Formula & Space group & Case & Method & Remark & Result \\
\hline
wurtzite GaN with Sr on 8.33% of the cation sites and Sn on 8.33% of the cation sites & - & stress-free, one quasi-random Ga40Sr4Sn4N48 cell, lowest unconstrained path found for polarization reversal in 48 formula units & DFT (LDA) & not checked against measurements & switching barrier 92.4 meV per formula unit \\
low-density a-InGaZnO₄ (ρ = 4.75 g/cm³) & - & O atom (bonded to 2 Ga and 1 Zn; 2.79 Å from the defect) at an O vacancy holding two H (charge 0; as two H on metals; the missing O was bonded to 2 In and 1 Ga; nearest metals Ga at 1.7 Å, In at 2.0 Å, In at 2.4 Å, Ga at 3.3 Å and Zn at 3.8 Å) & HSE06 on r2SCAN geometries & such values missed their lab check; a learned potential made the glass; the sign means little, as η is near 1 & quadrupole coupling C_Q of ¹⁷O 4.73 MHz \\
m-O₂Zr & - & Hᵢ-C_O associate, charge -1, at a 4-fold site of O, C1 symmetry, local vibrational mode: the highest of 2, mainly a stretch of C-H & HSE06 at r2SCAN's lattice & the structure may be metastable in r2SCAN & harmonic wavenumber 2993 cm-1 \\
layer of CH₃C adsorbed on the nitrogen-terminated (10-11) face of epsilon-TaN & - & surface cell area 1.12 nm² & RPBE//rev-vdW-DF2 & not checked against measurements; the surface itself rearranges; at best metastable in rev-vdW-DF2; a forced packing, past saturation & mean formation energy per adsorbate (12.5 per nm², against CH4(g) and H2(g)) 3.84 eV \\
Si₀.₅Ge₀.₅(100)-2×1 with one H saturating the dangling bond of each dimer atom & - & etch step (*Si)2Ge(OH)2 + H2O(g) + H2O(g) → (*Si)Ge(OH)3 + *SiH + H2O(g) (H2O breaking the Ge-Si back bond, with a second H2O as the proton's relay; once the site has reacted with 1 H2O), central Ge with r(Ge–O) = 1.79, 1.81 Å and r(Ge–Si) = 2.40, 2.41 Å before reaction, scissile bond 2.40 Å, A_cell = 1.22 nm² & r2SCAN+rVV10 & one random arrangement of the alloy & lower bound on the transition state's imaginary frequency 492 cm-1 \\
bare (0001) face of ruthenium & - & reaction AlMe3 → C3H8Al* + H* (by C-H scission; AlMe3 = trimethylaluminium) at a full inhibitor layer of acetic acid (bound by AcOH → C2H3O2* + ½ H2; 7.6 per nm²), surface cell area 1.57 nm², p = 10 Pa & transition-state theory on rev-vdW-DF2//r2SCAN+rVV10 & not checked against measurements; from a constrained structure, not a true saddle; the final products' energy is unknown; the inhibitors move aside, over an unknown barrier; with estimated vibrations & log10 of the net rate per site in s⁻¹, ignoring competing reactions (150 °C) -31.4; log10 of the net rate per site in s⁻¹, ignoring competing reactions (250 °C) -25.6; log10 of the net rate per site in s⁻¹, ignoring competing reactions (350 °C) -21.7 \\
zinc-blende BP & F-43m & Mg on B's site, charge -1, no free-carrier scattering, 1e20 defects/cm³ & PBEsol (partly with r2SCAN force constants) + T-matrix and Boltzmann transport & the same calculation in r2SCAN missed its lab check on dopants that give free carriers & mean phonon-defect scattering rate from the mass change alone (1.5 THz) 0.0073 ns⁻¹; mean phonon-defect scattering rate from the mass change alone (2 THz) 0.024 ns⁻¹; mean phonon-defect scattering rate from the mass change alone (3 THz) 0.14 ns⁻¹; mean phonon-defect scattering rate from the mass change alone (4 THz) 0.53 ns⁻¹; mean phonon-defect scattering rate from the mass change alone (6 THz) 6.2 ns⁻¹; mean phonon-defect scattering rate from the mass change alone (8 THz) 16 ns⁻¹ \\
bare W(110) versus amorphous SiO2 with 4.1 OH per nm² & - & initial uptake of (cyclopentadienyl)trimethoxohafnium with no inhibitor, precursor at 10 Pa & transition-state theory on optB88-vdW//r2SCAN+rVV10 (no better than guessing on published processes) & r2SCAN+rVV10 missed its lab check on sticking probabilities; first steps on ideal surfaces, not a film's selectivity; one patch of a glass that a learned potential made; the slab has a lower form; this approach missed its lab check on selectivity; uptake on W(110) may be too high & log10 of the uptake rate on W(110) over that on SiO2 (150 °C) 0.0; log10 of the uptake rate on W(110) over that on SiO2 (250 °C) 0.0; log10 of the uptake rate on W(110) over that on SiO2 (350 °C) 0.1 \\
I2 adsorbed on Si-terminated NiSi2(111) & - & - & detailed balance with unit sticking on RPBE//rev-vdW-DF2 & the same calculation in rev-vdW-DF2 missed its lab check on binding energies & log10 of the desorption rate constant in s⁻¹ (200 °C) 11.2; log10 of the desorption rate constant in s⁻¹ (300 °C) 11.8; log10 of the desorption rate constant in s⁻¹ (400 °C) 12.3 \\
CoSi & P213 & Fe on Si's site & RPBE & not checked against measurements & formation energy relative to that of Fe's most stable site (extreme Co-rich limit, where a native defect costs no energy) 0.00 eV; formation energy relative to that of Fe's most stable site (extreme Si-rich limit, where a native defect costs no energy) 2.81 eV; formation energy relative to that of Fe's most stable site (chemical potentials midway between their two extremes) 1.08 eV \\
gaseous SnH⁻ & - & triplet, anion of: tin monohydride & ωB97X-D3(BJ) & - & zero-point energy 0.098 eV; harmonic wavenumber 1573 cm-1 \\
intermediate of the gas-phase reaction HfCpCl3 + Si(NH2)4 → Hf(NH2)Cl3 + Si(NH2)3(cyclo[CHCHCHCHCH]) & - & singlet, with both the old and the new bonds; second reactant: a molecular model of an amino group; surface modeled: silicon nitride & ωB97X-D3(BJ) & - & entropy at 298 K and 1 bar relative to the separated reactants -203.9 J/(mol K); Hf-N distance (additional bond between the two reactants) 2.29 Å; Hf-N Mayer bond order (additional bond between the two reactants) 0.55; total Hirshfeld charge on the first reactant's atoms -0.07 e \\